- SrCa2Sn (space group Cmcm): DFT (r2SCAN) minimum Ca–Sn interatomic distance 3.26 angstrom, minimum Sr–Sn interatomic distance 3.61 angstrom
- rubidium calcium plutonium sulfide (Rb3CaPu2S6) (space group C2/m, No. 12): r²SCAN+rVV10 minimum Pu–S interatomic distance 2.76 angstrom, minimum Ca–S interatomic distance 2.86 angstrom, minimum Rb–S interatomic distance 3.27 angstrom
- KInSiSe3 (space group P-1, No. 2): r²SCAN+rVV10 minimum Si–Se interatomic distance 2.24 angstrom, minimum In–Se interatomic distance 2.90 angstrom, minimum K–Se interatomic distance 3.33 angstrom
- Co2PdPt (space group Cmmm): DFT (r2SCAN) minimum Co–Pd interatomic distance 2.65 angstrom, minimum Co–Pt interatomic distance 2.65 angstrom
- phosphorus oxybromide (space group Pnma, No. 62): r²SCAN+rVV10 minimum P–O interatomic distance 1.47 angstrom, minimum P–Br interatomic distance 2.17 angstrom
- Sc4MgIn5 intermetallic (space group P4/mmm, No. 123): DFT (r2SCAN) minimum Sc–In interatomic distance 3.14 angstrom, minimum Mg–In interatomic distance 3.15 angstrom
- Nb3VMo4 intermetallic (space group Pmmm, No. 47): DFT (r2SCAN) minimum V–Mo interatomic distance 2.69 angstrom, minimum Nb–Mo interatomic distance 2.71 angstrom
- rock salt ytterbium arsenide: DFT (r2SCAN) minimum Yb–As interatomic distance 2.89 angstrom
- CuAuSn intermetallic (space group I4/mmm, No. 139): DFT (r2SCAN) minimum Cu–Au interatomic distance 2.66 angstrom, minimum Au–Sn interatomic distance 2.75 angstrom
- Ni5Zn2As (space group I4/mmm): DFT (r2SCAN) minimum Ni–As interatomic distance 2.48 angstrom, distance between nearest nickel atoms 2.48 angstrom, minimum Ni–Zn interatomic distance 2.50 angstrom
- Ba3YZn4 intermetallic (space group P4/mmm, No. 123): DFT (r2SCAN) distance between nearest zinc atoms 2.80 angstrom, minimum Y–Zn interatomic distance 3.10 angstrom, minimum Ba–Zn interatomic distance 3.45 angstrom
- BaEu2Si3O10 (space group P2_1/m, No. 11): DFT (r2SCAN) minimum Si–O interatomic distance 1.61 angstrom, minimum Eu–O interatomic distance 2.24 angstrom, minimum Ba–O interatomic distance 2.70 angstrom
- rubidium aluminum antimonide (Rb2Al2Sb3) (space group C2/m, No. 12): r²SCAN+rVV10 minimum Al–Sb interatomic distance 2.69 angstrom, minimum Rb–Sb interatomic distance 3.55 angstrom
- K2NaAg3(CN)6 (space group P-31m): DFT (r2SCAN) minimum C–N interatomic distance 1.16 angstrom, minimum Ag–C interatomic distance 2.04 angstrom, minimum Na–N interatomic distance 2.50 angstrom, minimum K–N interatomic distance 2.85 angstrom
- Y2Ni2Cu intermetallic (space group C2/c, No. 15): DFT (r2SCAN) distance between nearest nickel atoms 2.43 angstrom, minimum Ni–Cu interatomic distance 2.50 angstrom, minimum Y–Ni interatomic distance 2.82 angstrom
- CaAcMo2O8 (space group I-4): r²SCAN+U minimum Mo–O interatomic distance 1.78 angstrom, minimum Ca–O interatomic distance 2.46 angstrom, minimum Ac–O interatomic distance 2.56 angstrom
- hafnium titanium tin carbide (HfTi3Sn2C2) (space group P3m1, No. 156): DFT (r2SCAN) minimum Ti–C interatomic distance 2.15 angstrom, minimum Hf–C interatomic distance 2.25 angstrom, minimum Ti–Sn interatomic distance 2.95 angstrom
- barium europium platinum oxide (Ba2EuPtO6) (space group Fm-3m, No. 225): DFT (r2SCAN) minimum Pt–O interatomic distance 1.98 angstrom, minimum Eu–O interatomic distance 2.24 angstrom, minimum Ba–O interatomic distance 2.98 angstrom
- AcCoNbO6 (space group C2): r²SCAN+U minimum Co–O interatomic distance 1.86 angstrom, minimum Nb–O interatomic distance 1.97 angstrom, minimum Ac–O interatomic distance 2.53 angstrom
- cesium rubidium plutonium iodide (CsRb2PuI8) (space group P2/m, No. 10): r²SCAN+rVV10 minimum Pu–I interatomic distance 3.00 angstrom, distance between nearest iodine atoms 3.21 angstrom, minimum Rb–I interatomic distance 3.61 angstrom, minimum Cs–I interatomic distance 3.97 angstrom
- Y6SbAs3P2 (space group C2/m, No. 12): DFT (r2SCAN) minimum Y–As interatomic distance 2.85 angstrom, minimum Y–P interatomic distance 2.85 angstrom, minimum Y–Sb interatomic distance 3.00 angstrom
- sodium lanthanum holmium telluride (Na2LaHoTe4) (space group P2/m, No. 10): r²SCAN+rVV10 minimum Ho–Te interatomic distance 3.08 angstrom, minimum Na–Te interatomic distance 3.18 angstrom, minimum La–Te interatomic distance 3.20 angstrom
- rubidium potassium yttrium bromide (Rb2KYBr6) (space group P2_1/c, No. 14): r²SCAN+rVV10 minimum Y–Br interatomic distance 2.78 angstrom, minimum K–Br interatomic distance 3.15 angstrom, minimum Rb–Br interatomic distance 3.40 angstrom
- TiNb5Mo6 intermetallic (space group Immm, No. 71): DFT (r2SCAN) minimum Nb–Mo interatomic distance 2.76 angstrom, minimum Ti–Mo interatomic distance 2.78 angstrom
- RbP2Po (space group P21/m): r²SCAN+rVV10 distance between nearest phosphorus atoms 2.22 angstrom, minimum P–Po interatomic distance 2.61 angstrom, minimum Rb–P interatomic distance 3.51 angstrom
- C9H25IN3NaO (space group C2/m, No. 12): r²SCAN+rVV10 minimum O–H interatomic distance 0.98 angstrom, minimum C–H interatomic distance 1.09 angstrom, minimum C–N interatomic distance 1.46 angstrom, minimum Na–O interatomic distance 2.33 angstrom, minimum H–I interatomic distance 2.50 angstrom
- half-Heusler ZrPdPb: DFT (r2SCAN) minimum Pd–Pb interatomic distance 2.79 angstrom, minimum Zr–Pd interatomic distance 2.79 angstrom
- ytterbium(III) bromide (space group R-3, No. 148): r²SCAN+rVV10 minimum Yb–Br interatomic distance 2.76 angstrom
- Pb3Po2Br2 (space group C2/m, No. 12): r²SCAN+rVV10 minimum Pb–Br interatomic distance 3.02 angstrom, minimum Pb–Po interatomic distance 3.18 angstrom
- strontium copper silicide (Sr2Cu3Si) (space group Pmm2, No. 25): DFT (r2SCAN) minimum Cu–Si interatomic distance 2.34 angstrom, distance between nearest copper atoms 2.46 angstrom, minimum Sr–Cu interatomic distance 3.17 angstrom, minimum Sr–Si interatomic distance 3.21 angstrom
- barium lanthanum rhenium nitride (BaLaReN4) (space group P2_1/m, No. 11): DFT (r2SCAN) minimum Re–N interatomic distance 1.79 angstrom, minimum La–N interatomic distance 2.48 angstrom, minimum Ba–N interatomic distance 2.82 angstrom
- vanadium manganese boride (VMnB) (space group P-62m, No. 189): DFT (r2SCAN) minimum Mn–B interatomic distance 2.06 angstrom, minimum V–B interatomic distance 2.28 angstrom